Calculated properties

At the r2SCAN meta-GGA level, La4NiN2 (Cmcm, #63) (remark: the magnetic order is undecided) shows a maximum atomic magnetic moment μ_max of 0.05 Bohr magnetons, a magnetic polarization J of 0.04 T and an absolute DOS spin polarization at EF of 9 %.
At the r2SCAN+U level, CaFe2WSb(PO4)6 (P1, #1) shows a maximum atomic magnetic moment μ_max of 4.04 Bohr magnetons, a magnetic polarization J of 0.23 T and a FM stabilisation energy against the most favourable competing order of 2 meV per magnetic atom.
According to r2SCAN meta-GGA, NbWB (Fmmm, #69) has a net magnetic moment μ of 0.00 μ_B/atom.
At the r2SCAN meta-GGA level, Ta3GaGe5(201) (C2, #5) (slab: large) shows a r²SCAN adsorption energy of H of -0.42 eV, a r²SCAN adsorption energy of N of -1.13 eV and a difference in adsorption energies (H minus N) at the r²SCAN level of 0.71 eV.